First-principles data

ordered Ta0.75Nb0.25P2 [P1, no. 1] was studied in DFT (PBEsol), where its formation enthalpy equals -0.78 eV per atom. Co7 Ni1 [Fm-3m, no. 225] was studied in DFT (PBEsol), where its compression modulus equals 236 GPa. Within RS-DDH, a neutral strontium vacancy (site 1 of 2) in As5 Au1 Sr8 [I-4, no. 82] (supercell of 28 atoms) is found to have a calculated width of the largest electronic gap close to EF of 0.778 eV, a calculated E_gap (HOMO-LUMO) of 0.292 eV, a total spin moment ms of the cell of 2 Bohr magnetons and a maximum local spin moment of 0.445 Bohr magnetons. Within r2SCAN+D3(BJ), a neutral gallium vacancy (site 3 of 5) in Ga12 Ti1 Y3 [P4/mmm, no. 123] (supercell of 32 atoms) is found to have a density of states N(E) averaged over approximately EF ± 0.4 eV of 0.380 states/eV per atom. the Mo4 V5 (110) surface [I4/mmm, no. 139] (thickness t = 12.9 Å) was studied in r2SCAN+D3(BJ)-ATM, where its E_vac − EF equals 4.74 eV. Within TASK, the (100) surface of HfAu5 [Cmmm] (13.0 Å film) (remark: doubtful) is found to have a density of states N(E) averaged over approximately EF ± 0.2 eV of 0.376 states/eV per atom. The (110) surface of GaAlNP [Pmc21] (6.1 Å film) was studied in HSE06 hybrid DFT, where its calculated E_gap equals 3.28 eV. Within BEEF-vdW, gold at a substitutional site in A7 Sb (1 out of 32) is found to have a density of states N(E) averaged over approximately EF ± 0.4 eV of 0.297 states/eV per atom. the B2 Ba1 Rh2 (101) surface [I4/mmm, no. 139] (thickness t = 7.3 Å) was studied in r2SCAN+SOC (remark: doubtful: it includes the strain energy of another functional's geometry), where its surface energy per unit area equals 1.44 J/m². As2 Cu1 Mn2 O8 [P-1, no. 2] was studied in optB88-vdW, where its net magnetic moment μ equals 0.69 μ_B/atom. Within HSE12s, the (100) surface of Ti2VO6 [Pnnm] (9.3 Å film) (remark: doubtful: this k-mesh is coarse for a metal) is found to have an electron affinity of 4.43 eV. Substitutional calcium on the strontium site in Au1 C1 Ir1 Sr2 [P4/mmm, no. 123] (1 out of 12) was studied in DFT (PBEsol), where its substitutional energy equals -0.11 eV. Ga substituting for Sn (site 1 of 2) in HfSn2PtSe8 [P3m1] (1 in 6) was studied in HSE06+D3(BJ), where its calculated E_gap (HOMO-LUMO) equals 0.000 eV. Within WC, the F1 Tl1 (010) surface [Pmmn, no. 59] (thickness t = 4.4 Å) is found to have an electron affinity of 2.01 eV. Substitutional selenium on the germanium site in Bi2 Ge3 O9 [P6_3/m, no. 176] (1 out of 6) was studied in GW (G0W0@r2SCAN), where its calculated width of the largest electronic gap close to EF equals 4.559 eV and its calculated E_gap (HOMO-LUMO) equals 4.559 eV. Within HISS, Ga substituting for Pt in fluorite-type PtSn2 [Fm-3m] (1 in 8) (remark: doubtful) is found to have a density of states N(E) averaged over approximately EF ± 0.4 eV of 0.324 states/eV per atom.